Computed values

At the SCAN0 level, ordered Zn₀.₅Hg₀.₅Se (P4̄m2) (remark: doubtful: it includes the strain energy of another functional's geometry) shows an energy of mixing ΔE_mix (reference states: ZnSe and HgSe, both in space group F4̄3m) of 13.54 meV atom⁻¹.

At the DFT (LDA) level, ordered Zn₀.₇₅Hg₀.₂₅Se (P4̄3m) shows an energy of mixing ΔE_mix (reference states: ZnSe and HgSe, both in space group F4̄3m) of 15.44 meV atom⁻¹.